{"formula": "C15 Ni2Zr", "xc": "r2SCAN meta-GGA", "shear modulus μ [GPa]": 82, "Young's modulus of elasticity [GPa]": 214}
{"formula": "Ni7CrO16", "sg": "P-3m1", "xc": "r²SCAN+U+rVV10", "bulk elastic modulus [GPa]": 83}
{"formula": "orthorhombic NiSi2Th3", "sg": "Pnma, orthorhombic", "xc": "r2SCAN meta-GGA", "ρ [g/cm^3]": 9.57, "E_compound − E_competing phases [meV per atom]": 22, "crystal binding energy relative to isolated atoms [eV/atom]": 5.97, "electronic DOS g(E_F) [per eV per atom]": 0.69}
{"formula": "wakefieldite (O4VY)", "xc": "r²SCAN+rVV10", "net magnetization [μB/atom]": 0.00}